Simulation summary

## monoclinic NiReS$_4$ in P2/m
DFT (PBEsol) results
density: 6.918 g/cm³
mean distance to the nearest neighbour: 2.260 Å
lattice constant a: 4.773 Å
lattice constant b: 3.328 Å
lattice constant c: 5.639 Å
β of the conventional cell: 90.43 °

## monoclinic NbO$_{10}$P$_2$Ta in Pm
DFT (r2SCAN) results
density: 4.772 g/cm³
mean distance to the nearest neighbour: 1.649 Å
lattice constant a: 4.281 Å
lattice constant b: 3.660 Å
lattice constant c: 11.01 Å
β of the conventional cell: 90.08 °

## monoclinic ordered Al$_{0.5}$Ga$_{1.5}$O$_3$ in Cm
DFT (PBE) results
density: 5.204 g/cm³
mean distance to the nearest neighbour: 1.878 Å
lattice constant a: 12.31 Å
lattice constant b: 3.040 Å
lattice constant c: 5.838 Å
β of the conventional cell: 104.0 °

## Ba2NbTiO6 in P4/mmm
DFT (PBEsol) results
density: 6.512 g/cm³
mean distance to the nearest neighbour: 2.166 Å
lattice constant a: 4.027 Å
lattice constant c: 8.043 Å
mean distance from the Nb site to its 6 nearest neighbours: 2.014 Å